Compound, Space group, Method, Magnetic moment per atom [Bohr magnetons per atom]
Ag2Au3Pd3, I-4m2, r2SCAN meta-GGA, 0.00
sodium bismuth titanate, R3, r²SCANh, 0.00
antiperovskite AlNSc3, -, r2SCAN meta-GGA, 0.00
ZnIr2Te4, Fd-3m, r²SCAN+rVV10, 0.00
NaLi2Ba4AgB4S12, P21, r2SCAN meta-GGA, 0.00
CoAu3, P-6m2, r2SCAN meta-GGA, 0.00
HfMo6Nb5, P-3m1, DFT (PBEsol), 0.00
CaGe4Sc3Te4, P4mm, r²SCAN+rVV10, 0.00